At the MACE-MPA-0 (machine-learned potential) level, Ge2AlTaO6 (space group R-3m) shows a lowest optical phonon at the zone centre (negative if imaginary) of -33.88 cm⁻¹.

According to HSE06, MgGa5 (space group P-62m) has a calculated band gap of 0.0 eV.

According to PBEsol, Ru2AuGa4 (space group I4/mmm) (remark: without LO-TO splitting) has a highest zone-center phonon frequency of 250 cm-1.

At the MACE-MPA-0 (machine-learned potential) level, HfTi2O6 (space group #8) shows a lowest optical phonon at the zone centre (negative if imaginary) of -143.6 cm⁻¹.

At the r2SCAN+rVV10 level, Rb4SSe (space group R-3m) (remark: doubtful) shows a hole mass (harmonic mean over directions) of 2.814 m_e.

At the LDA level, Cu2CdTiSTe3 (space group #8) shows a formation energy of -0.3 eV/atom.

According to HSE06, Ag2ScF5 (space group #71) (at 1.5 GPa) has a calculated smallest direct gap of 3.563 eV.

According to r2SCAN, BaZnAgGe2 (space group I-4m2) has a density of states within about 0.2 eV of the Fermi level of 0.276 states/eV per atom, a Drude plasma energy (mean over directions) of 4.485 eV, a Drude plasma energy (in the basal plane) of 4.611 eV, a Drude plasma energy (along c) of 4.223 eV, a resistivity times mean free path, ρλ (mean over directions) of 19.45 10⁻¹⁶ Ω m² and a resistivity times mean free path, ρλ (in the basal plane) of 18.78 10⁻¹⁶ Ω m².

According to PET-OMat-S (machine-learned potential), CaAgRhH6 (space group #216) (-0.75% [001] uniaxial strain) has an energy relative to the unstrained cell of 0.118 meV/atom and a uniaxial stress, positive in tension of -0.495 GPa.

At the MACE-MPA-0+D3(BJ) (machine-learned potential) level, CaBiAsO6 (space group #149) (+1% equibiaxial strain in (11-20)) shows a volume of 13 Å³/atom.

According to LDA, Nb2W (space group #139) has a volume of 16 Å³/atom.

According to MACE-MPA-0 (machine-learned potential), Hf4TaW3Si4 (space group #121) (-1.5% equibiaxial strain in (001)) has a volume of 17 Å³/atom.

According to HISS+SOC, Ga6AlAsSb6 (space group #44) (under uniaxial strain of +1% in the [100] direction, other dimensions fixed) has a calculated band gap of 1.1 eV.

At the PET-OMat-S (machine-learned potential) level, Ba4CaTe5 (space group #166) (remark: without LO-TO splitting) shows a highest zone-center phonon frequency of 175 cm-1.

According to WC, MgInGa4O8 (space group #216) has a volume of 11 Å³/atom.

According to LDA, WHfNbO6 (space group #149) has a density of states within about 0.2 eV of the Fermi level of 0.772 states/eV per atom.